| Crystal | Symmetry | Case | Theory | Remark | Median mean free path Λ of thermal energy carriers [nm] | Median v<sub>g</sub> (heat carriers) [km s⁻¹] | Median phonon lifetime (heat-carrying modes) [ps] |
|---|---|---|---|---|---|---|---|
| cubic LiGaRh<sub>4</sub>O<sub>8</sub> | F-43m | 300 K | r2SCAN | - | 220 | 3.2 | 58 |
| PdSnS | Pca21 | at 300 K | r2SCAN | - | 120 | 2.4 | 40 |
| trigonal molybdenum sulfide selenide | P-3m1 | 600 K | r2SCAN+rVV10 | - | 63 | 3.1 | 16 |
| orthorhombic RuOCl<sub>2</sub> | Immm | 600 K | r2SCAN+rVV10 | These force constants put the top of the spectrum at 860 cm⁻¹, where frozen waves give 912, so the fit is doubtful | 31 | 3.8 | 6.9 |
| orthorhombic Ba<sub>2</sub>MoO<sub>5</sub> | Pna2<sub>1</sub> | 300 K | r2SCAN | - | 14 | 2.2 | 6.6 |
| tetragonal Ta<sub>2</sub>Co<sub>2</sub>GaSb | I-42d | 600 K | r2SCAN | - | 40 | 2.8 | 12 |
| orthorhombic ordered In<sub>0.5</sub>Al<sub>0.5</sub>N | Pmc2<sub>1</sub> | 600 K | r2SCAN | - | 150 | 3.5 | 42 |
| Gd2HfO5 | Pnma | at 600 K | r2SCAN | - | 29 | 2.6 | 11 |
| Ba3Sr9Al4O16F4 | P422 | at 300 K | r2SCAN | - | 15 | 2.9 | 5.0 |
| tetragonal Sr<sub>2</sub>CoScPO<sub>3</sub> | P4/nmm | 300 K | r2SCAN | - | 3.9 | 3.1 | 1.8 |
| rutile nickel fluoride | - | 600 K | r2SCAN+U | - | 9.7 | 3.0 | 2.9 |
| cubic HfAuAl | F-43m | 600 K | r2SCAN | - | 81 | 2.1 | 34 |
| monoclinic Ba<sub>2</sub>Ru<sub>3</sub>O<sub>10</sub> | C2/m | 600 K | r2SCAN | - | 4.0 | 2.3 | 1.8 |
| monoclinic MnZrTe<sub>3</sub> | P2<sub>1</sub>/m | 300 K | r2SCAN+rVV10 | - | 22 | 1.9 | 10 |
| titanite-type CaAlSiO<sub>4</sub>F | - | 300 K | r2SCAN | - | 18 | 4.1 | 3.6 |
| tetragonal Ag<sub>2</sub>MgTiS<sub>4</sub> | I-4 | 300 K | r2SCAN | - | 12 | 1.5 | 6.7 |
| cubic TaIrSi | F-43m | 300 K | r2SCAN | - | 190 | 2.5 | 57 |
| Si | C2/m | at 300 K | r2SCAN | - | 330 | 4.3 | 67 |
| trigonal Nb<sub>3</sub>SBr<sub>7</sub> | P3m1 | 300 K | r2SCAN+rVV10 | - | 56 | 2.2 | 21 |
| Ba3Fe2PtO9 | P63mc | at 300 K | r2SCAN+U | - | 16 | 2.7 | 5.8 |
| tetragonal MgHgSi<sub>2</sub>P<sub>4</sub> | I-4 | 300 K | r2SCAN | - | 170 | 2.5 | 82 |
| Ca2TeO5 | C2/c | at 600 K | r2SCAN | - | 11 | 3.7 | 2.4 |
| HgCr2S4 | Fd-3m | at 600 K | r2SCAN | - | 7.3 | 2.2 | 4.5 |
| LiFeSi<sub>2</sub>O<sub>6</sub> clinopyroxene | P2<sub>1</sub>/c | 300 K | r2SCAN+U | - | 20 | 3.7 | 4.5 |
| Sr2CuWO6 | I4/m | at 300 K | r2SCAN | - | 9.8 | 2.4 | 3.7 |
| orthorhombic CN | Pnnm | 600 K | r2SCAN | - | 54 | 8.7 | 5.6 |
| cubic HgIr<sub>2</sub>S<sub>4</sub> | Fd-3m | 300 K | r2SCAN | - | 67 | 2.1 | 37 |
| orthorhombic BaLaON | Pca2<sub>1</sub> | 300 K | r2SCAN | - | 25 | 2.2 | 12 |
| trigonal LaPtAlO<sub>6</sub> | P312 | 600 K | r2SCAN | - | 7.1 | 2.5 | 3.0 |
| monoclinic AgCoF<sub>5</sub> | C2/c | 300 K | r2SCAN+U | - | 3.1 | 2.1 | 1.5 |
| orthorhombic RbAgThSe<sub>3</sub> | Cmcm | 300 K | r2SCAN+rVV10 | - | 22 | 1.5 | 14 |
| tetragonal Ca<sub>4</sub>P<sub>2</sub>Te | I-42d | 600 K | r2SCAN+rVV10 | - | 8.2 | 2.6 | 2.4 |